Calculated properties

## Ge–H bond oxidation in Ge(GeH3)2(OH)-H (Ge cluster model) by aqueous HO2⁻, 3 extra explicit waters, c(etchant) = 1 mol/L, oxidation in one step
ωB97M-V/SMD//B3LYP-D4 results
remark: this method missed its lab check; probably too high, as this functional overestimates saddles with a long O-O bond; ωB97M-V's barriers for Ge and SiGe are far above those from measured etch rates
gas-phase electronic contribution to the activation free energy at 25 °C: -13.3 kJ/mol
solvation contribution to the Gibbs free energy of activation (implicit solvent, 25 °C): 76.8 kJ/mol
ΔZPVE term in ΔG‡ (25 °C): 0.1 kJ/mol
thermal enthalpy term in the activation free energy at 25 °C: 1.2 kJ/mol

## aqueous cleavage of the Si-O bond of Si(SiH3)3-OH (a cluster model of silicon) by F⁻, extra explicit waters: 3, etchant: 1 M, mechanism: associative
ωB97M-V/SMD//B3LYP-D4 results
remark: this method missed its lab check; rough, as its top isn't a saddle
gas-phase electronic contribution to the activation free energy at 25 °C: -52.5 kJ/mol
solvation contribution to the Gibbs free energy of activation (implicit solvent, 25 °C): 68.4 kJ/mol
ΔZPVE term in ΔG‡ (25 °C): 8.5 kJ/mol
thermal enthalpy term in the activation free energy at 25 °C: -3.1 kJ/mol

## hydrated HF and H3O⁺ cleaving the Ge-Ge bond of Ge(GeH3)2(OH)-GeH3, a cluster model of Ge, 3 extra explicit H2O, [preassociated etchant] = 1 M, associative mechanism
ωB97M-V/SMD//B3LYP-D4 results
remark: this method missed its lab check; ωB97M-V's barriers for Ge and SiGe are far above those from measured etch rates
gas-phase electronic contribution to the activation free energy at 25 °C: 221.8 kJ/mol
solvation contribution to the Gibbs free energy of activation (implicit solvent, 25 °C): -85.4 kJ/mol
ΔZPVE term in ΔG‡ (25 °C): 1.7 kJ/mol
thermal enthalpy term in the activation free energy at 25 °C: -8.0 kJ/mol
entropic barrier −TΔS‡ at 25 °C: 16.9 kJ/mol

## the aqueous cleavage of the Si-O bond of Si(CH3)2(OH)-OH (a cluster model of a low-k organosilicate) by water (helped by H3PO4), 3 further explicit waters, etchant at 1 mol/L, direct path with no adduct
ωB97M-V/SMD//B3LYP-D4 results
remark: this method missed its lab check
gas-phase electronic contribution to the activation free energy at 25 °C: 7.8 kJ/mol
solvation contribution to the Gibbs free energy of activation (implicit solvent, 25 °C): 16.2 kJ/mol
ΔZPVE term in ΔG‡ (25 °C): 8.5 kJ/mol
thermal enthalpy term in the activation free energy at 25 °C: 1.0 kJ/mol
entropic barrier −TΔS‡ at 25 °C: 49.9 kJ/mol

## aqueous Si-O bond cleavage by HF in the silylated oxide or low-k film cluster model Si(CH2Cl)(CH3)2-OSiH3, extra explicit waters: 3, etchant: 1 M, mechanism: associative
ωB97M-V/SMD//B3LYP-D4 results
remark: this method missed its lab check
gas-phase electronic contribution to the activation free energy at 25 °C: 75.1 kJ/mol
solvation contribution to the Gibbs free energy of activation (implicit solvent, 25 °C): -41.2 kJ/mol
ΔZPVE term in ΔG‡ (25 °C): 11.0 kJ/mol
thermal enthalpy term in the activation free energy at 25 °C: -1.3 kJ/mol
entropic barrier −TΔS‡ at 25 °C: 56.2 kJ/mol

## aqueous oxidation of the Ge-Ge bond of Ge(OGeH3)2(GeH3)-GeH3 (a cluster model of germanium under its native oxide) by HO2⁻, stepwise oxidation mechanism, 3 additional explicit waters, etchant concentration 1 mol/L
ωB97M-V/SMD//B3LYP-D4 results
remark: this method missed its lab check; ωB97M-V's barriers for Ge and SiGe are far above those from measured etch rates
gas-phase electronic contribution to the activation free energy at 25 °C: -85.5 kJ/mol
solvation contribution to the Gibbs free energy of activation (implicit solvent, 25 °C): 95.4 kJ/mol
ΔZPVE term in ΔG‡ (25 °C): 6.1 kJ/mol
thermal enthalpy term in the activation free energy at 25 °C: -0.4 kJ/mol
entropic barrier −TΔS‡ at 25 °C: 58.9 kJ/mol

## cleavage of the Ga–O bond by aqueous HF2⁻ in the GaCl2(H2O)-OGa(OH)2(H2O) cluster model of Ga2O3, extra explicit waters: 3, etchant: 1 M, path: new group binds to the metal first
ωB97M-V/SMD//B3LYP-D4 results
remark: this method missed its lab check; another path, with a much lower barrier, may be taken instead; the metal has fewer neighbors than in many solids, so may react far more easily than its film; the metal may hold too few waters; ωB97M-V's barriers on metals are below measured ones; forms with a further bridge, which can be much lower, were left out
gas-phase electronic contribution to the activation free energy at 25 °C: 4.5 kJ/mol
solvation contribution to the Gibbs free energy of activation (implicit solvent, 25 °C): 19.4 kJ/mol
ΔZPVE term in ΔG‡ (25 °C): 1.4 kJ/mol
thermal enthalpy term in the activation free energy at 25 °C: -3.7 kJ/mol
entropic barrier −TΔS‡ at 25 °C: 7.9 kJ/mol

## cleavage of the Si–Si bond in the Si cluster model SiH2(SiH3)-SiH3 by aqueous OH⁻, 1 further explicit water, etchant at 1 mol/L, associative path
ωB97M-V/SMD//B3LYP-D4 results
remark: this method missed its lab check; the vibrations don't confirm a saddle; with so few waters the barrier may be far off
gas-phase electronic contribution to the activation free energy at 25 °C: -121.9 kJ/mol
solvation contribution to the Gibbs free energy of activation (implicit solvent, 25 °C): 104.7 kJ/mol
ΔZPVE term in ΔG‡ (25 °C): 8.1 kJ/mol
thermal enthalpy term in the activation free energy at 25 °C: -0.6 kJ/mol
entropic barrier −TΔS‡ at 25 °C: 42.3 kJ/mol

## the aqueous cleavage of the Si-Si bond of SiF3-SiH(SiH3)2 (a cluster model of silicon) by F⁻, 3 further explicit waters, etchant at 1 mol/L, associative path
ωB97M-V/SMD//B3LYP-D4 results
remark: this method missed its lab check
gas-phase electronic contribution to the activation free energy at 25 °C: 53.1 kJ/mol
solvation contribution to the Gibbs free energy of activation (implicit solvent, 25 °C): -3.9 kJ/mol
ΔZPVE term in ΔG‡ (25 °C): -0.7 kJ/mol
thermal enthalpy term in the activation free energy at 25 °C: -5.5 kJ/mol
entropic barrier −TΔS‡ at 25 °C: 10.8 kJ/mol